DFT results

Crystal  Case  Functional  Remark  Reaction energy with each species adsorbed separately [eV]
decomposition of adsorbed cyclo[CH2CH2CH2CHCH2CH2CHCH] to adsorbed 1,5-cyclooctadiene and adsorbed H on Ru(0001)  cod: 1,5-cyclooctadiene  RPBE//rev-vdW-DF2  not checked against measurements  -0.17
reaction Mo(C6H6)(CO)3* + O* → Mo(CO)3* + cyclo[CH(O)CHCHCHCHCH]* on Mo(110)  -  r2SCAN+rVV10//rev-vdW-DF2  this method puts whole depositions too far uphill  1.06